Relaxed structures from a DFT study of Mg on Al's site next to Si on Al's site in Al2O3 (C2/m)

They can include metastable forms and reference structures, such as a clean host or a free molecule. Learned potentials proposed many of the starting structures, and made any amorphous part.

A periodic cell (Al74MgO114Si, charge -2), relaxed in DD-r2SCAN (33.2% exact exchange):
190
Lattice="1.3586 11.5454 -5.41 -10.3475 5.7727 -5.41 3.1359 7.2159 10.82" pbc="T T T"
Al -8.337 14.539 -9.215
Al -8.221 17.579 -9.18
O -7.939 11.557 -7.533
O -7.933 14.435 -7.518
O -7.949 17.269 -7.443
Al -5.154 12.983 -7.02
Al -5.163 15.878 -7.009
O -4.239 14.429 -6.755
O -4.228 11.537 -6.746
Al -8.249 10.104 -6.41
Al -8.249 12.99 -6.395
Al -2.408 14.452 -6.418
Al -8.264 15.86 -6.377
O -6.4 10.134 -5.784
O -0.622 11.515 -5.793
O -6.425 12.995 -5.773
O -6.43 18.765 -5.764
O -6.427 15.863 -5.748
O -8.34 8.727 -5.163
O -2.561 10.087 -5.065
O -8.389 11.554 -5.06
O -2.627 12.958 -5.079
O -2.64 15.881 -5.131
O -8.41 14.421 -5.04
Al -6.578 5.773 -4.445
Al -6.586 8.665 -4.448
Al -0.699 10.149 -4.421
Al -6.584 11.541 -4.437
Al -0.894 13.014 -4.406
Al -6.586 14.433 -4.419
Al -6.587 17.313 -4.413
Al -6.599 20.207 -4.416
O -4.75 8.686 -4.129
O 1.129 10.243 -4.075
O -4.768 11.543 -4.086
O 0.819 13.047 -4.095
O -4.771 14.436 -4.08
O -4.768 17.319 -4.077
Al -3.868 7.22 -3.817
Al -3.815 10.111 -3.809
Al -3.85 12.992 -3.795
Al -3.808 15.874 -3.827
Si -9.536 8.332 -3.699
O -6.894 4.332 -3.303
O -6.733 7.215 -3.317
O -1.035 8.684 -3.301
O -6.916 10.102 -3.297
O -1.168 11.515 -3.284
O -6.902 12.985 -3.293
O -6.909 15.87 -3.282
O -6.897 18.761 -3.285
O -6.904 21.653 -3.281
O -1.275 14.338 -3.216
O -3.439 4.338 -2.15
O -3.48 7.223 -2.126
O -3.464 10.093 -2.104
O -3.497 12.971 -2.094
O -3.472 15.882 -2.111
O -3.462 18.773 -2.107
Al -0.667 2.882 -1.56
Al -0.664 5.793 -1.601
Al -6.504 7.217 -1.605
Al -0.665 8.666 -1.602
Al -6.54 10.101 -1.597
Al -0.668 11.547 -1.621
Al -6.519 12.985 -1.595
Al -0.678 14.419 -1.613
Al -6.509 15.874 -1.595
Al -0.674 17.335 -1.598
Al -6.508 18.767 -1.595
Al -6.506 21.657 -1.592
O 0.254 4.346 -1.311
O -5.593 5.772 -1.314
O 0.28 7.233 -1.323
O -5.6 8.672 -1.293
O 0.255 10.104 -1.296
O -5.604 11.537 -1.299
O 0.261 12.98 -1.284
O -5.592 14.428 -1.302
O 0.232 15.882 -1.303
O -5.589 17.321 -1.303
O -5.583 20.21 -1.308
Al -3.753 5.755 -0.977
Al -3.77 8.647 -0.981
Al -3.772 11.533 -0.978
Al 2.094 12.968 -0.966
Al -3.76 14.43 -0.995
Al -3.762 17.322 -0.994
Al -3.76 20.217 -0.98
O -2.007 2.803 -0.434
O -1.944 5.855 -0.407
O -1.941 8.665 -0.364
O -1.945 11.541 -0.363
O -1.953 14.425 -0.353
O -1.955 17.324 -0.358
O -7.802 10.11 -0.336
O -7.797 12.989 -0.349
O -3.929 7.236 0.359
O -3.919 10.103 0.372
O 1.944 11.54 0.406
O -3.921 12.981 0.369
O 1.934 14.431 0.416
O -3.923 15.876 0.355
O -3.923 18.77 0.364
O -3.912 21.652 0.363
Mg -2.033 4.271 1.008
Al -2.089 7.176 0.983
Al -2.09 10.086 0.976
Al -7.953 11.549 1.005
Al -2.102 12.976 0.978
Al -2.109 15.864 0.979
Al -2.111 18.756 0.981
O -0.238 7.109 1.323
O -6.131 8.663 1.328
O -0.262 10.06 1.323
O -6.129 11.551 1.32
O -0.279 12.966 1.33
O -6.13 14.442 1.306
O -0.285 15.859 1.314
O -6.125 17.35 1.306
O -0.287 18.749 1.302
O -6.114 20.27 1.313
O -0.004 4.053 1.405
Al 0.709 5.627 1.619
Al -5.194 7.216 1.603
Al 0.649 8.589 1.6
Al -5.201 10.106 1.604
Al 0.651 11.516 1.611
Al -5.201 12.999 1.598
Al 0.643 14.414 1.619
Al -5.207 15.894 1.582
Al 0.635 17.306 1.602
Al -5.205 18.809 1.598
O -2.386 8.655 2.107
O -2.399 11.529 2.109
O -2.408 14.42 2.106
O -2.413 17.309 2.106
O -2.412 20.199 2.103
O -2.441 5.852 2.157
O 1.056 5.771 3.327
O 1.058 8.647 3.296
O -4.802 10.107 3.296
O 1.06 11.539 3.302
O -4.779 12.996 3.273
O 1.055 14.429 3.308
O -4.779 15.887 3.251
O 1.04 17.303 3.284
O 1.012 20.19 3.272
O 0.981 2.935 3.404
Al -2.013 8.654 3.803
Al -2.002 11.535 3.801
Al -2.002 14.421 3.793
Al -2.01 17.308 3.799
O -1.079 7.222 4.124
O -1.071 10.093 4.09
O -6.935 11.549 4.09
O -1.069 12.978 4.077
O -6.919 14.433 4.105
O -1.078 15.865 4.073
Al 0.741 7.215 4.427
Al 0.751 10.095 4.423
Al -5.106 11.565 4.425
Al 0.748 12.988 4.432
Al -5.089 14.449 4.42
Al 0.74 15.88 4.439
Al 0.727 18.754 4.407
Al 0.697 4.352 4.468
O -3.299 8.655 5.037
O -3.272 11.52 5.032
O 2.559 12.997 5.049
O -3.268 14.427 5.019
O 2.558 10.101 5.053
O 2.565 15.88 5.051
O -5.221 12.945 5.71
O 0.57 5.776 5.794
O 0.584 8.661 5.78
O 0.594 11.54 5.77
O 0.58 14.435 5.779
Al 2.393 8.664 6.419
Al -3.46 10.106 6.39
Al 2.4 11.555 6.412
Al 2.404 14.459 6.399
O -1.633 10.095 6.701
O -1.61 12.97 6.672
Al -0.718 8.648 6.997
Al -0.7 11.536 6.991
O 2.089 7.222 7.545
O 2.104 10.11 7.539
O 2.1 13.012 7.516
Al 2.477 7.227 9.255

A periodic cell (Al74MgO114Si), relaxed in r2SCAN:
190
Lattice="1.3651 11.64 -5.4524 -10.4439 5.82 -5.4524 3.1743 7.275 10.9047" pbc="T T T"
Al -8.408 14.555 -9.296
Al -8.388 17.461 -9.285
O -8.013 11.646 -7.592
O -8.002 14.555 -7.59
O -8.006 17.46 -7.581
Al -5.208 13.086 -7.071
Al -5.196 16.002 -7.064
O -4.287 11.622 -6.771
O -4.276 14.537 -6.797
Al -8.348 10.221 -6.462
Al -8.326 13.106 -6.454
Al -2.427 14.558 -6.449
Al -8.322 15.998 -6.445
O -6.53 10.155 -5.811
O -0.584 11.633 -5.805
O -6.5 13.087 -5.818
O -6.494 16.007 -5.815
O -6.5 18.926 -5.832
O -2.674 15.999 -5.157
O -2.581 10.182 -5.083
O -8.482 11.637 -5.095
O -2.614 13.062 -5.091
O -8.484 14.551 -5.088
O -8.539 8.704 -4.965
Al -6.649 5.812 -4.452
Al -0.741 10.186 -4.461
Al -6.655 11.641 -4.454
Al -0.802 13.109 -4.462
Al -6.657 14.549 -4.451
Al -6.646 20.37 -4.463
Al -6.637 8.727 -4.435
Al -6.649 17.455 -4.448
O -4.811 8.731 -4.133
O 1.11 10.201 -4.135
O -4.825 11.632 -4.125
O -4.829 14.544 -4.12
O -4.822 17.467 -4.122
Al -3.878 16.003 -3.857
Al -3.873 7.273 -3.842
Al -3.872 10.186 -3.838
Al -3.888 13.093 -3.834
O -6.976 4.364 -3.322
O -6.962 7.271 -3.317
O -1.052 8.734 -3.322
O -6.975 10.185 -3.315
O -1.015 11.635 -3.328
O -6.985 13.09 -3.317
O -1.117 14.425 -3.261
O -6.976 16.005 -3.315
O -6.98 18.921 -3.328
O -6.977 21.821 -3.328
O -9.357 8.71 -2.216
O -3.454 4.362 -2.149
O -3.489 7.283 -2.14
O -3.473 10.189 -2.133
O -3.498 13.086 -2.126
O -3.489 16.001 -2.136
O -3.491 18.918 -2.128
Al -0.675 2.9 -1.599
Al -0.677 5.837 -1.609
Al -6.552 7.275 -1.61
Al -0.66 8.735 -1.611
Al -6.564 10.189 -1.609
Al -0.651 11.646 -1.613
Al -6.574 13.096 -1.609
Al -0.672 14.534 -1.602
Al -6.57 16.006 -1.608
Al -0.661 17.475 -1.601
Al -6.57 18.917 -1.619
Al -6.571 21.824 -1.618
O 0.254 4.37 -1.289
O -5.631 5.821 -1.34
O 0.289 7.284 -1.333
O -5.63 8.738 -1.326
O 0.286 10.188 -1.324
O -5.637 11.643 -1.317
O 0.302 13.093 -1.308
O -5.639 14.548 -1.316
O 0.281 15.999 -1.344
O -5.637 17.462 -1.321
O -5.633 20.372 -1.329
Al -3.779 5.81 -0.988
Al -3.783 8.726 -0.996
Al -3.789 11.638 -0.994
Al 2.119 13.066 -0.973
Al -3.794 14.548 -1
Al -3.791 17.457 -1.004
Al -3.789 20.365 -1.001
O -1.972 2.802 -0.398
O -1.963 5.909 -0.4
O -1.951 8.752 -0.368
O -7.873 10.176 -0.38
O -1.949 11.65 -0.371
O -7.863 13.096 -0.355
O -1.96 14.549 -0.351
O -1.96 17.454 -0.354
O 1.955 14.554 0.326
O -3.959 7.299 0.358
O -3.946 10.196 0.363
O 1.964 11.641 0.37
O -3.948 13.092 0.368
O -3.955 16.001 0.373
O -3.949 18.914 0.363
O -3.945 21.826 0.358
Mg -2.133 4.357 1.017
Al -2.119 7.266 1
Al -2.107 10.187 0.99
Al -8.022 11.645 1.004
Al -2.116 13.097 0.998
Al -2.122 16.002 0.997
Al -2.123 18.908 0.995
O -0.252 7.256 1.327
O -6.179 8.729 1.321
O -0.263 10.186 1.321
O -6.184 11.633 1.323
O -0.268 13.098 1.326
O -6.176 14.548 1.339
O -0.273 16.003 1.321
O -6.174 17.459 1.336
O -0.286 18.909 1.329
O -6.172 20.378 1.318
O -0.188 1.543 1.362
O -0.116 4.272 1.391
Si 0.694 2.901 1.641
Al 0.703 5.82 1.631
Al -5.232 7.273 1.613
Al 0.665 8.726 1.615
Al -5.236 10.181 1.607
Al 0.666 11.64 1.617
Al -5.242 13.088 1.605
Al 0.671 14.552 1.605
Al -5.24 16.004 1.631
Al 0.656 17.461 1.622
Al -5.241 18.92 1.603
O -2.414 8.75 2.127
O -2.421 11.644 2.13
O -2.441 14.551 2.141
O -2.449 17.451 2.139
O -2.44 20.363 2.126
O -2.461 5.929 2.189
O 1.075 5.827 3.34
O 1.071 8.734 3.323
O -4.837 10.18 3.314
O 1.069 11.644 3.322
O -4.834 13.082 3.313
O 1.069 14.554 3.315
O 1.063 17.459 3.326
O 1.036 20.354 3.316
O -4.878 16.006 3.363
Al -2.024 8.728 3.835
Al -2.025 11.638 3.838
Al -2.034 14.548 3.846
Al -2.048 17.447 3.846
O -1.087 10.186 4.131
O -6.994 11.637 4.122
O -1.092 13.097 4.131
O -1.096 16.001 4.133
O -1.077 7.285 4.161
O -6.989 14.54 4.151
Al -5.152 11.624 4.449
Al -5.158 14.512 4.444
Al 0.74 4.392 4.474
Al 0.751 7.291 4.469
Al 0.752 10.19 4.46
Al 0.754 13.098 4.456
Al 0.75 16.005 4.459
Al 0.735 18.916 4.46
O -3.322 8.728 5.081
O 2.583 10.186 5.093
O -3.323 11.643 5.082
O 2.585 13.098 5.085
O -3.344 14.566 5.089
O 2.586 16.007 5.085
O 0.589 5.817 5.829
O 0.594 8.734 5.828
O 0.596 11.642 5.817
O -5.31 13.096 5.813
O 0.594 14.552 5.815
Al -3.481 10.179 6.447
Al 2.429 14.552 6.448
Al 2.425 8.735 6.458
Al 2.427 11.641 6.454
O -1.644 10.186 6.769
O -1.639 13.094 6.765
Al -0.714 8.727 7.064
Al -0.7 11.638 7.06
O 2.109 7.277 7.592
O 2.124 10.186 7.591
O 2.123 13.099 7.581
Al 2.505 7.272 9.299

A periodic cell (Al74MgO114Si, charge -2), relaxed in r2SCAN:
190
Lattice="1.3651 11.64 -5.4524 -10.4439 5.82 -5.4524 3.1743 7.275 10.9047" pbc="T T T"
Al -8.422 14.655 -9.288
Al -8.307 17.718 -9.253
O -8.017 11.652 -7.594
O -8.011 14.554 -7.579
O -8.025 17.415 -7.503
Al -5.205 13.09 -7.075
Al -5.213 16.008 -7.064
O -4.27 11.633 -6.798
O -4.282 14.547 -6.807
Al -8.326 10.187 -6.466
Al -2.434 14.571 -6.469
Al -8.328 13.096 -6.447
Al -8.342 15.991 -6.43
O -6.46 10.22 -5.831
O -0.633 11.607 -5.839
O -6.488 13.102 -5.82
O -6.49 15.993 -5.794
O -6.492 18.918 -5.807
O -8.412 8.796 -5.214
O -2.667 16.012 -5.171
O -2.588 10.169 -5.104
O -8.467 11.649 -5.1
O -2.653 13.065 -5.117
O -8.488 14.54 -5.08
Al -6.64 5.82 -4.478
Al -6.65 8.736 -4.482
Al -0.71 10.231 -4.453
Al -6.646 11.635 -4.471
Al -6.648 14.551 -4.453
Al -0.906 13.12 -4.437
Al -6.649 17.456 -4.445
Al -6.662 20.372 -4.446
O -4.799 8.756 -4.161
O 1.134 10.324 -4.107
O -4.815 11.638 -4.119
O 0.825 13.148 -4.131
O -4.817 14.554 -4.114
O -4.814 17.461 -4.11
Al -3.848 16.004 -3.859
Al -3.907 7.279 -3.847
Al -3.856 10.193 -3.84
Al -3.89 13.098 -3.826
Si -9.626 8.403 -3.724
O -6.958 4.367 -3.328
O -6.805 7.274 -3.343
O -1.047 8.754 -3.326
O -6.981 10.185 -3.323
O -1.179 11.608 -3.308
O -6.966 13.092 -3.319
O -6.972 16 -3.308
O -6.96 18.915 -3.308
O -6.967 21.831 -3.305
O -1.283 14.456 -3.239
O -3.472 4.374 -2.167
O -3.513 7.282 -2.142
O -3.498 10.175 -2.121
O -3.53 13.077 -2.113
O -3.504 16.012 -2.13
O -3.495 18.927 -2.125
Al -0.673 2.906 -1.572
Al -0.67 5.84 -1.613
Al -6.564 7.276 -1.618
Al -0.67 8.737 -1.614
Al -6.599 10.183 -1.609
Al -0.675 11.642 -1.632
Al -6.577 13.091 -1.608
Al -0.683 14.537 -1.623
Al -6.567 16.004 -1.608
Al -0.68 17.477 -1.611
Al -6.565 18.92 -1.606
Al -6.563 21.834 -1.603
O 0.256 4.381 -1.32
O -5.643 5.82 -1.325
O 0.282 7.292 -1.332
O -5.651 8.743 -1.303
O 0.257 10.187 -1.306
O -5.654 11.631 -1.31
O 0.262 13.086 -1.292
O -5.642 14.546 -1.313
O 0.232 16.013 -1.312
O -5.639 17.462 -1.313
O -5.632 20.375 -1.317
Al -3.787 5.802 -0.986
Al -3.805 8.718 -0.991
Al -3.807 11.628 -0.988
Al 2.11 13.074 -0.969
Al -3.793 14.548 -1.005
Al -3.796 17.463 -1.005
Al -3.794 20.383 -0.99
O -2.024 2.827 -0.437
O -1.962 5.903 -0.41
O -1.959 8.737 -0.367
O -1.964 11.636 -0.366
O -7.867 13.095 -0.353
O -1.971 14.543 -0.356
O -1.973 17.466 -0.361
O -7.872 10.193 -0.338
O -3.963 7.295 0.363
O -3.953 10.186 0.375
O 1.962 11.635 0.41
O -3.955 13.088 0.371
O 1.952 14.548 0.425
O -3.956 16.006 0.356
O -3.956 18.924 0.367
O -3.946 21.83 0.366
Mg -2.05 4.307 1.017
Al -2.105 7.235 0.993
Al -2.108 10.169 0.985
Al -8.021 11.643 1.015
Al -2.12 13.083 0.988
Al -2.127 15.994 0.988
Al -2.128 18.909 0.99
O -0.238 7.169 1.333
O -6.184 8.734 1.338
O -0.264 10.143 1.332
O -6.182 11.646 1.33
O -0.281 13.072 1.341
O -6.184 14.559 1.314
O -0.286 15.989 1.324
O -6.178 17.492 1.315
O -0.288 18.903 1.312
O -6.167 20.434 1.323
O -0.005 4.088 1.418
Al 0.717 5.675 1.631
Al -5.24 7.276 1.614
Al 0.655 8.66 1.612
Al -5.247 10.189 1.616
Al 0.657 11.611 1.624
Al -5.247 13.106 1.609
Al 0.648 14.533 1.634
Al -5.253 16.024 1.59
Al 0.64 17.448 1.615
Al -5.251 18.962 1.609
O -2.404 8.726 2.124
O -2.418 11.624 2.127
O -2.426 14.538 2.124
O -2.43 17.452 2.124
O -2.43 20.364 2.121
O -2.46 5.9 2.174
O 1.07 8.718 3.321
O -4.842 10.191 3.321
O 1.072 11.633 3.327
O -4.819 13.102 3.297
O 1.066 14.547 3.334
O -4.815 16.017 3.27
O 1.051 17.445 3.31
O 1.025 20.356 3.297
O 0.992 2.956 3.438
O 1.068 5.818 3.352
Al -2.025 8.725 3.833
Al -2.015 11.629 3.831
Al -2.013 14.539 3.823
Al -2.021 17.451 3.829
O -1.076 10.175 4.123
O -6.992 11.645 4.124
O -1.074 13.084 4.11
O -6.976 14.551 4.136
O -1.083 15.995 4.106
O -1.084 7.282 4.157
Al -5.128 14.569 4.449
Al 0.739 18.908 4.44
Al 0.706 4.389 4.504
Al 0.752 7.274 4.459
Al 0.761 10.178 4.455
Al -5.148 11.66 4.458
Al 0.759 13.094 4.466
Al 0.751 16.01 4.473
O -3.323 8.727 5.076
O 2.585 10.184 5.091
O -3.297 11.615 5.072
O 2.586 13.103 5.088
O -3.29 14.542 5.058
O 2.592 16.009 5.091
O 0.581 5.823 5.841
O 0.595 8.732 5.825
O 0.605 11.635 5.816
O -5.262 13.055 5.757
O 0.591 14.553 5.826
Al -3.484 10.189 6.442
Al 2.421 8.735 6.47
Al 2.427 11.649 6.464
Al 2.432 14.577 6.451
O -1.619 13.077 6.727
O -1.64 10.178 6.754
Al -0.701 11.631 7.046
Al -0.718 8.719 7.052
O 2.115 7.281 7.605
O 2.13 10.193 7.599
O 2.126 13.118 7.577
Al 2.509 7.286 9.327

A periodic cell (Al74MgO114Si, charge +1, net moment 1 μB), relaxed in HSEsol:
190
Lattice="1.3619 11.5756 -5.4215 -10.3569 5.7878 -5.4215 3.1357 7.2347 10.8429" pbc="T T T"
Al -8.307 17.362 -9.232
O -7.944 11.58 -7.546
O -7.933 14.473 -7.542
O -7.93 17.364 -7.535
Al -5.158 13.018 -7.024
Al -5.159 15.915 -7.022
O -4.243 11.56 -6.733
O -4.231 14.465 -6.747
Al -8.275 10.159 -6.423
Al -8.253 13.031 -6.418
Al -2.4 14.464 -6.417
Al -8.255 15.909 -6.409
O -6.473 10.1 -5.77
O -0.568 11.568 -5.769
O -6.443 13.017 -5.779
O -6.446 15.912 -5.776
O -6.447 18.822 -5.793
O -2.551 10.126 -5.06
O -8.409 11.575 -5.073
O -2.585 12.996 -5.068
O -8.43 14.455 -5.058
O -2.631 15.934 -5.101
O -8.472 8.663 -4.941
Al -6.593 5.782 -4.426
Al -6.582 8.679 -4.409
Al -0.725 10.126 -4.444
Al -6.592 11.576 -4.431
Al -0.782 13.023 -4.443
Al -6.611 14.464 -4.427
Al -6.609 17.356 -4.427
Al -6.597 20.257 -4.44
O -4.767 8.683 -4.101
O 1.108 10.143 -4.112
O -4.779 11.569 -4.1
O -4.792 14.459 -4.092
O -4.794 17.368 -4.097
Al -3.833 7.232 -3.813
Al -3.83 10.131 -3.82
Al -3.845 13.021 -3.811
Al -3.861 15.91 -3.836
O -6.929 4.341 -3.303
O -6.915 7.233 -3.299
O -1.048 8.683 -3.315
O -6.928 10.132 -3.296
O -1.011 11.569 -3.314
O -6.938 13.014 -3.299
O -1.099 14.355 -3.259
O -6.935 15.913 -3.301
O -6.937 18.816 -3.314
O -6.929 21.7 -3.313
O -9.28 8.664 -2.2
O -3.417 4.339 -2.121
O -3.458 7.243 -2.111
O -3.434 10.14 -2.121
O -3.448 13.023 -2.113
O -3.412 15.935 -2.133
O -3.404 18.788 -2.129
Al -0.671 5.801 -1.604
Al -6.511 7.235 -1.602
Al -0.645 8.69 -1.623
Al -6.511 10.138 -1.601
Al -0.649 11.581 -1.608
Al -6.514 13.029 -1.603
Al -0.674 14.445 -1.601
Al -6.527 15.918 -1.604
Al -6.53 18.81 -1.614
Al -6.515 21.694 -1.614
O 0.283 15.907 -1.35
Al -0.628 17.376 -1.442
O 0.247 4.341 -1.275
O -5.591 5.789 -1.321
O 0.279 7.242 -1.309
O -5.587 8.688 -1.311
O 0.283 10.133 -1.319
O -5.584 11.582 -1.311
O 0.298 13.021 -1.304
O -5.58 14.479 -1.321
O -5.588 17.366 -1.328
O -5.573 20.246 -1.337
Al -3.76 5.775 -0.98
Al -3.764 8.698 -1.006
Al -3.755 11.584 -0.989
Al 2.101 12.992 -0.968
Al -3.754 14.471 -0.991
Al -3.772 17.358 -0.981
Al -3.748 20.252 -0.991
O -1.953 2.775 -0.407
O -1.943 5.885 -0.373
O -1.933 8.709 -0.381
O -7.808 10.121 -0.373
O -1.932 11.587 -0.363
O -7.793 13.024 -0.351
O -1.941 14.478 -0.344
O -1.958 17.357 -0.318
O 1.935 14.477 0.316
O -3.918 7.239 0.385
O -3.913 10.133 0.354
O 1.94 11.574 0.362
O -3.914 13.024 0.36
O -3.928 15.915 0.362
O -3.922 18.809 0.35
O -3.913 21.699 0.351
Mg -2.084 4.282 0.945
Al -2.094 7.314 0.893
Al -2.095 10.158 0.982
Al -7.956 11.579 0.997
Al -2.1 13.03 0.994
Al -2.115 15.91 1.014
Al -2.117 18.811 1.013
O -0.289 7.179 1.345
O -6.139 8.686 1.317
O -0.269 10.124 1.311
O -6.133 11.568 1.316
O -0.27 13.026 1.319
O -6.128 14.465 1.328
O -0.272 15.922 1.306
O -6.129 17.361 1.323
O -0.284 18.795 1.312
O -6.127 20.265 1.308
O -0.19 1.534 1.354
O -0.122 4.256 1.395
Si 0.689 2.883 1.634
Al 0.73 5.775 1.628
Al -5.22 7.235 1.602
Al 0.647 8.67 1.612
Al -5.191 10.126 1.601
Al 0.659 11.574 1.61
Al -5.196 13.015 1.599
Al 0.665 14.472 1.598
Al -5.202 15.913 1.623
Al 0.665 17.364 1.628
Al -5.205 18.814 1.594
Al -5.191 21.709 1.599
O -2.391 8.7 2.095
O -2.415 11.585 2.118
O -2.433 14.472 2.132
O -2.448 17.357 2.135
O -2.43 20.257 2.119
O -2.383 5.925 2.214
O 1.069 5.795 3.329
O 1.055 8.679 3.306
O -4.782 10.115 3.297
O 1.059 11.577 3.307
O -4.787 13.005 3.297
O 1.06 14.472 3.299
O -4.843 15.916 3.347
O 1.063 17.36 3.317
O 1.026 20.236 3.295
Al -2.025 8.692 3.803
Al -2.02 11.579 3.819
Al -2.026 14.47 3.831
Al -2.041 17.353 3.832
O -1.072 7.252 4.126
O -1.087 10.131 4.103
O -6.94 11.565 4.093
O -1.091 13.027 4.111
O -6.938 14.451 4.123
O -1.091 15.915 4.111
Al 0.738 10.134 4.438
Al -5.114 11.558 4.426
Al 0.739 13.025 4.433
Al -5.122 14.427 4.42
Al 0.74 15.913 4.438
Al 0.726 18.807 4.437
Al 0.746 4.36 4.452
Al 0.758 7.253 4.453
O -3.299 8.671 5.058
O 2.556 10.126 5.064
O -3.302 11.577 5.063
O 2.559 13.023 5.06
O -3.325 14.489 5.07
O 2.565 15.911 5.057
O 0.573 5.786 5.786
O 0.58 8.681 5.787
O 0.582 11.575 5.782
O -5.277 13.023 5.776
O 0.581 14.47 5.781
Al 2.401 8.684 6.418
Al -3.461 10.129 6.412
Al 2.398 11.575 6.412
Al 2.402 14.469 6.403
O -1.639 10.13 6.735
O -1.634 13.022 6.738
Al -0.715 8.676 7.021
Al -0.698 11.573 7.028
O 2.076 7.233 7.542
O 2.091 10.127 7.539
O 2.088 13.026 7.536
Al 2.474 7.223 9.241
Al 2.474 10.108 9.238

A periodic cell (Al74MgO114Si), relaxed in HSEsol:
190
Lattice="1.3619 11.5756 -5.4215 -10.3569 5.7878 -5.4215 3.1357 7.2347 10.8429" pbc="T T T"
Al -8.328 14.474 -9.241
Al -8.309 17.364 -9.23
O -7.935 11.581 -7.545
O -7.924 14.475 -7.543
O -7.929 17.364 -7.535
Al -5.162 13.013 -7.033
Al -5.15 15.913 -7.025
O -4.233 14.456 -6.76
O -4.246 11.557 -6.734
Al -8.276 10.163 -6.421
Al -8.253 13.033 -6.415
Al -2.399 14.476 -6.409
Al -8.251 15.91 -6.406
O -6.471 10.099 -5.774
O -0.571 11.569 -5.768
O -6.441 13.015 -5.781
O -6.435 15.918 -5.778
O -6.442 18.821 -5.795
O -2.555 10.126 -5.058
O -8.411 11.573 -5.07
O -2.588 12.989 -5.067
O -8.413 14.47 -5.063
O -2.647 15.91 -5.131
O -8.468 8.656 -4.943
Al -6.593 5.78 -4.429
Al -6.581 8.678 -4.412
Al -0.729 10.128 -4.438
Al -6.598 11.576 -4.432
Al -0.787 13.035 -4.44
Al -6.6 14.469 -4.429
Al -6.592 17.359 -4.427
Al -6.589 20.257 -4.441
O -4.768 8.683 -4.108
O 1.107 10.144 -4.111
O -4.782 11.568 -4.1
O -4.786 14.464 -4.094
O -4.778 17.37 -4.097
Al -3.835 7.232 -3.818
Al -3.833 10.129 -3.814
Al -3.848 13.021 -3.81
Al -3.838 15.914 -3.832
O -6.926 4.34 -3.306
O -6.912 7.231 -3.301
O -1.046 8.685 -3.307
O -6.925 10.129 -3.3
O -1.008 11.57 -3.312
O -6.935 13.017 -3.302
O -6.925 15.916 -3.301
O -6.93 18.817 -3.313
O -6.926 21.7 -3.313
O -1.113 14.344 -3.246
O -9.277 8.661 -2.201
O -3.416 4.337 -2.133
O -3.453 7.243 -2.125
O -3.436 10.133 -2.117
O -3.462 13.014 -2.11
O -3.453 15.913 -2.12
O -3.455 18.814 -2.112
Al -0.671 2.884 -1.594
Al -0.673 5.805 -1.602
Al -6.503 7.235 -1.603
Al -0.657 8.686 -1.604
Al -6.515 10.133 -1.603
Al -0.648 11.581 -1.606
Al -6.526 13.024 -1.603
Al -0.669 14.454 -1.595
Al -6.521 15.917 -1.602
Al -0.659 17.379 -1.594
Al -6.521 18.813 -1.612
Al -6.523 21.703 -1.612
O 0.253 4.345 -1.282
O -5.585 5.788 -1.335
O 0.289 7.243 -1.327
O -5.585 8.69 -1.32
O 0.285 10.131 -1.318
O -5.592 11.579 -1.311
O 0.301 13.021 -1.302
O -5.595 14.468 -1.309
O 0.279 15.91 -1.34
O -5.593 17.366 -1.315
O -5.589 20.26 -1.322
Al -3.748 5.778 -0.98
Al -3.753 8.678 -0.987
Al -3.759 11.574 -0.985
Al 2.104 12.994 -0.967
Al -3.764 14.468 -0.991
Al -3.761 17.36 -0.995
Al -3.76 20.253 -0.992
O -1.955 2.785 -0.392
O -1.947 5.878 -0.393
O -1.935 8.704 -0.361
O -7.812 10.119 -0.374
O -1.932 11.586 -0.364
O -7.801 13.023 -0.349
O -1.944 14.469 -0.345
O -1.944 17.357 -0.348
O 1.94 14.473 0.319
O -3.931 7.26 0.351
O -3.917 10.14 0.356
O 1.948 11.576 0.364
O -3.919 13.02 0.363
O -3.926 15.913 0.367
O -3.921 18.809 0.357
O -3.917 21.705 0.353
Mg -2.117 4.334 1.011
Al -2.104 7.228 0.991
Al -2.092 10.132 0.982
Al -7.962 11.58 0.994
Al -2.101 13.025 0.991
Al -2.107 15.914 0.989
Al -2.108 18.803 0.987
O -0.252 7.216 1.321
O -6.133 8.68 1.315
O -0.262 10.13 1.315
O -6.138 11.568 1.317
O -0.267 13.026 1.319
O -6.13 14.467 1.333
O -0.272 15.915 1.314
O -6.128 17.362 1.33
O -0.285 18.804 1.323
O -6.126 20.265 1.312
O -0.19 1.534 1.355
O -0.116 4.25 1.385
Si 0.689 2.885 1.633
Al 0.7 5.789 1.624
Al -5.189 7.233 1.606
Al 0.661 8.678 1.608
Al -5.194 10.124 1.6
Al 0.663 11.576 1.61
Al -5.201 13.015 1.599
Al 0.668 14.472 1.598
Al -5.198 15.915 1.624
Al 0.653 17.365 1.615
Al -5.2 18.815 1.597
O -2.405 8.703 2.111
O -2.412 11.58 2.115
O -2.432 14.471 2.126
O -2.44 17.354 2.124
O -2.431 20.25 2.111
O -2.455 5.898 2.173
O 1.069 5.794 3.325
O 1.065 8.686 3.308
O -4.798 10.124 3.299
O 1.063 11.579 3.307
O -4.795 13.009 3.298
O 1.063 14.473 3.3
O -4.839 15.918 3.348
O 1.058 17.362 3.311
O 1.03 20.241 3.3
Al -2.019 8.679 3.811
Al -2.019 11.573 3.814
Al -2.027 14.467 3.822
Al -2.042 17.35 3.822
O -1.075 7.245 4.136
O -1.085 10.129 4.106
O -6.947 11.573 4.097
O -1.09 13.024 4.106
O -6.942 14.459 4.126
O -1.093 15.913 4.109
Al 0.728 4.366 4.45
Al 0.74 7.25 4.446
Al 0.74 10.133 4.437
Al -5.119 11.56 4.426
Al 0.742 13.025 4.433
Al -5.125 14.432 4.422
Al 0.738 15.917 4.436
Al 0.724 18.81 4.437
O -3.303 8.679 5.057
O 2.558 10.129 5.068
O -3.304 11.579 5.058
O 2.56 13.025 5.06
O -3.324 14.486 5.065
O 2.56 15.918 5.06
O 0.576 5.785 5.792
O 0.581 8.686 5.791
O 0.583 11.578 5.78
O -5.279 13.024 5.777
O 0.581 14.471 5.778
Al 2.398 8.686 6.418
Al -3.463 10.123 6.408
Al 2.401 11.577 6.414
Al 2.403 14.471 6.408
O -1.64 10.13 6.732
O -1.635 13.022 6.727
Al -0.714 8.679 7.025
Al -0.7 11.574 7.023
O 2.076 7.236 7.544
O 2.091 10.129 7.544
O 2.09 13.026 7.534
Al 2.47 7.232 9.243
